First-principles data

We ran r²SCAN on TaN (space group P-62m) and found that its total energy with respect to the WC structure type is -21.28 meV/atom.